DFT results

r²SCAN predicts that O vacancy near the amorphous La2O3/amorphous HfO2 interface (0.5 Å into the amorphous La2O3 from interface 1, total charge 0, reaction: the O vacancy + H2 → 2 H on its cations) (remark: one path at one site in one model; the H2 is bound to the site; not checked against measurements) has an EFS relative to neutral site + H2(g) of -2.12 eV.

HSE06 gives an O vacancy near the interface of monoclinic HfO2(001) on amorphous SiO2 (0.8 Å into the monoclinic HfO2 from interface 2, total charge 0, reaction: among the atoms of the O vacancy + H2, a step that forms Hf-H) (remark: one path at one site in one model; not checked against measurements) an EFS relative to neutral site + H2(g) of -2.03 eV.